Calculated properties

Formula; Symmetry; Method; B_0 [GPa]; lab value
NaSbP2S6; P2_1/c; r2SCAN; 20; -
TcC4H6S4; C2/m; r2SCAN+rVV10; 14; -
TiTa2Mo3; P4/mmm; r2SCAN; 216; -
KGaCl4; Pnna; r2SCAN+rVV10; 14; -
Pt5Zn3; Cmmm; r2SCAN; 214; -
Y2Co2SnGeC; Cm; r2SCAN; 106; -
C8H6Cl2Cu2N4; P2_1/c; r2SCAN+rVV10; 21; -
BiCu3Se4; Pmn2_1; r2SCAN; 63; -
Ba6RuAu; R-3; r2SCAN; 13; -
3R-TaSe2; R3m; r2SCAN+rVV10; 47; TaSe2 (phase not stated): bulk modulus = 44 GPa
Fe2Ni3Ir2; C2/m; r2SCAN; 235; -
Nb2InB; P6_3/mmc; r2SCAN; 153; -